{"formula": "Sr2CaPt6PdB2", "sg": "C2/m", "case": "Al substituting for Pt, 1 in 18", "xc": "r2SCAN+D3(BJ)-ATM", "density of states N(E) averaged over approximately EF ± 0.4 eV [states/eV per atom]": 0.294}
{"formula": "monoclinic zinc diarsenide", "case": "Ni substituting for Zn (site 1 of 2), substituted fraction x = 1/8", "xc": "r2SCAN", "remark": "doubtful: the moment doesn't fit the electron count, so bands are partly filled on this k-mesh", "calculated HOMO-LUMO gap [eV]": 0.000}
{"formula": "tetragonal strontium hafnate", "xc": "r2SCAN", "lattice parameter along the a axis [Å]": 5.733, "unit-cell edge length c [Å]": 8.268}
{"formula": "Ba2SrCaTe4", "sg": "P2/m", "case": "Br substituting for Te (next to 3 Ba, 2 Ca and 1 Sr), 1 in 16", "xc": "r2SCAN+rVV10", "substitutional energy [eV]": -0.06}
{"formula": "YPt2In", "sg": "P21/m", "case": "(010) surface, 4.4 Å film", "xc": "SOGGA", "remark": "doubtful: it includes the strain energy of another functional's geometry", "surface energy per unit area [J m⁻²]": 1.30}
{"formula": "MgCdZn2O4", "sg": "I-42m, No. 121", "case": "neutral antisite Zn on the Cd sublattice, supercell size: 32 atoms, reference: pure elements", "xc": "r2SCAN", "formation enthalpy [eV]": -0.89}
{"formula": "CoCrAs2", "sg": "Pmn2_1, No. 31", "case": "(100) slab, 5.2 Å slab", "xc": "HSEsol", "calculated bandgap energy [eV]": 0.00}
{"formula": "Y8Cu5AuZn2", "sg": "I4/mmm, No. 139", "xc": "PBEsol", "volume [A^3/atom]": 20.8}